DFT results

According to HSE, a nickel substitutional on niobium in ζ-Nb2O5 (remark: this charge state isn't settled) has a shortest Ni–O bond length, q = +5 of 1.83 Å and an off-centre displacement of the Ni atom at charge +5 of 0.69 Å.